Simulation summary

| crystal | symmetry | system | theory | result |
|---|---|---|---|---|
| orthorhombic TiNbGe4 | F222, no. 22 | spin-orbit: if heavy | phonons alone in r2SCAN, at 300 K | ρph(300 K) 22.97 μΩ cm; electron MFP at 300 K (r²SCAN, incl. SOC correction if any) 9.1 nm |
| Zr3NiO | Cmcm | spin-orbit: if heavy | phonons alone in r2SCAN, at 300 K | ρph(300 K) 66.80 μΩ cm; electron mean free path λ (300 K) 2.7 nm |